According to DFT-r2SCAN, Pr2FeAlN4 (space group P21/m) (remark: 4f moments left out) has a maximum atomic magnetic moment μ_max of 3.32 μB, a saturation magnetisation μ_0M_s of 0.00 T and a magnetic energy difference ΔE = E_other − EFM (lowest-energy other order) of -76 meV per magnetic atom.